tetragonal AmTh4O10 [I4/mmm] by HSE -> calculated least direct gap 2.22 eV